Simulation summary

| compound | symmetry | system | functional | remark | result |
|---|---|---|---|---|---|
| InAlSb2 | R3m | -2% uniaxial strain along [0001] | PBEsol | doubtful: the gap is so narrow that the bands may be inverted | hole mass (harmonic mean over directions) 0.052 m_e |
| Sr3ZrHfTiO9 | Amm2 | -1.5% biaxial strain in the (100) plane | LDA | doubtful | hole mass (harmonic mean over directions) 1.248 m_e |
| monoclinic AgBr4Sc | P2/m, #10 | -2.4% strain applied along the [001] axis | vdW-DF-C09 | - | hole mass (harmonic mean over directions) 0.957 m_e; energy relative to the unstrained cell 1.596 meV/atom; uniaxial stress, positive in tension -0.761 GPa |
| rhombohedral Bi2FeO6Sc | R3, #146 | - | PBEsol | - | hole mass (harmonic mean over directions) 3.111 m_e; largest spin moment on one atom 3.938 μB |
| aragonite-type lead carbonate | - | (001) biaxial strain, ε∥ = +2%, ε⊥ = 0 | PBE | doubtful | hole mass (harmonic mean over directions) 3.224 m_e |
| monoclinic AlGaIn4S3Se3 | Cm, #8 | - | LDA | - | hole mass (harmonic mean over directions) 0.406 m_e |
| Ga2PAs | P3m1 | - | PBEsol | - | hole mass (harmonic mean over directions) 0.149 m_e |
| W3MoSe6Te2 | Pmm2 | +3.6% shear strain between [010] and [001] | LDA | - | hole mass (harmonic mean over directions) 0.979 m_e |
| monoclinic AlGaPSb | Cm, #8 | - | r²SCAN | - | hole mass (harmonic mean over directions) 0.728 m_e |
| trigonal GeHf2O6 | P-3m1, #164 | - | r²SCAN | - | hole mass (harmonic mean over directions) 1.027 m_e |
| α-Bi2O5Se | - | under uniaxial strain of +1.5% in the [001] direction, other dimensions fixed | optB88-vdW | - | hole mass (harmonic mean over directions) 1.768 m_e |
| trigonal AlB2N2P | P3m1, #156 | - | r²SCAN | - | hole mass (harmonic mean over directions) 0.364 m_e; shear modulus (Hill average) 138.7 GPa; Young's modulus (Hill average) 343.2 GPa; elastic constant C11 388.4 GPa; elastic constant C12 171.8 GPa |
| rhombohedral GaN2Y | R3m, #160 | - | PBEsol | - | hole mass (harmonic mean over directions) 2.208 m_e; shear modulus (Hill average) 23.07 GPa; Young's modulus (Hill average) 65.30 GPa; elastic constant C11 191.8 GPa; elastic constant C12 84.18 GPa |
| Sr2TiSnO6 | I4/m | - | r²SCAN | doubtful | hole mass (harmonic mean over directions) 1.718 m_e |
| monoclinic Al3AsPSb | Cm, #8 | - | PBEsol | doubtful | hole mass (harmonic mean over directions) 0.406 m_e |
| rhombohedral MgSe2Zn | R3m, #160 | - | PBE | - | hole mass (harmonic mean over directions) 0.321 m_e |
| cubic CdIn4O8Zn | F-43m, #216 | - | PBEsol | doubtful | hole mass (harmonic mean over directions) 2.721 m_e |
| rock-salt BaS | Fm-3m | +1.5% biaxial strain in the (001) plane, other dimensions held | WC | - | hole mass (harmonic mean over directions) 0.539 m_e; energy relative to the unstrained cell 5.491 meV/atom; mean in-plane stress, positive in tension 1.727 GPa |
| tetragonal Ba2O6SnTi | P4/mmm, #123 | -2.4% strain applied along the [001] axis | r²SCAN | doubtful | hole mass (harmonic mean over directions) 1.151 m_e |
| orthorhombic Mo2S3Te | Imm2, #44 | - | PBE+D3(BJ) | - | hole mass (harmonic mean over directions) 0.826 m_e |
| Cu2GaAlO4 | C2/m | - | PBE | doubtful | hole mass (harmonic mean over directions) 1.457 m_e |
| tetragonal MoO6Te | P4/mbm, #127 | under 5 GPa pressure | PBEsol | doubtful | hole mass (harmonic mean over directions) 1.704 m_e |
| orthorhombic BiIO2Sr | Cmcm, #63 | -1% strain applied along the [100] axis | PBEsol | - | hole mass (harmonic mean over directions) 1.610 m_e; energy relative to the unstrained cell 0.613 meV/atom; uniaxial stress, positive in tension -0.925 GPa |
| orthorhombic Al5AsNP3 | Imm2, #44 | - | AM05 | doubtful | hole mass (harmonic mean over directions) 0.341 m_e |